Computed values

PET-MAD-S 1.6 (machine-learned potential) gives YSeO3F in P2_1/m, no. 11 (+0.75% axial strain in the [100] direction) a ΔE vs. the undeformed cell of 0.422 meV atom⁻¹ and a stress along the uniaxial loading direction (positive for tension) of 1.078 GPa.

SevenNet-l3i5 (machine-learned potential) gives Ba2SrPbPt2O6 in Cm, no. 8 (+1.6% (010) biaxial strain, out-of-plane dimension fixed) (remark: without LO-TO splitting) a highest Γ-point phonon frequency of 561 cm⁻¹.

LDA predicts that Cs2PbClBr5 in I4mm has a cell volume per atom of 32.0 Å3/atom.

rVV10 predicts that W4TiC5 in P-6m2 (remark: doubtful: it includes the strain energy of another functional's geometry) has an enthalpy of formation of -0.13 eV per atom.